First-principles data

- TaAs (Cmcm): PET-OMAD-S (machine-learned potential) volume 16.7 Å3/atom
- Al3BN2P2 (P3m1): vdW-DF-cx electronic density of states near the Fermi level (within about 0.4 eV) 0.068 states/eV per atom
- Ta3As (P1), As_i (q = 0), supercell of 32 atoms: GGA-PBEsol electronic density of states near the Fermi level (within about 0.4 eV) 0.564 states/eV per atom
- CoSc2Si2(100) (P4/mbm), film 6.1 angstroms in thickness: r²SCAN specific surface energy 1.81 J m⁻²
- MoW4Nb2Ta (Pmmm), Zr_Nb, substituted fraction x = 1/8: r2SCAN+SOC electronic density of states near the Fermi level (within about 0.4 eV) 0.558 states/eV per atom
- RhCo3 (R-3m), Ni substituting for Co (site 4 of 4), 16.7% Ni: WC electronic density of states near the Fermi level (within about 0.4 eV) 1.287 states/eV per atom, spin polarisation in the vicinity of the Fermi level -38.41 %, total spin magnetic moment of the cell 10.06 μB, largest atomic spin magnetic moment 1.745 μB
- Cr2GaC MAX phase (P63/mmc), Hg substituting for Ga, 1 in 8: GGA-PBEsol electronic density of states near the Fermi level (within about 0.4 eV) 0.889 states/eV per atom, spin polarisation in the vicinity of the Fermi level 0.56 %, total spin magnetic moment of the cell 0.203 μB, largest atomic spin magnetic moment 0.341 μB
- In2Te3(10-11) (R-3c), film 12.2 angstroms in thickness: HSEsol (remark: doubtful: this k-mesh is coarse for a metal) EA 4.66 eV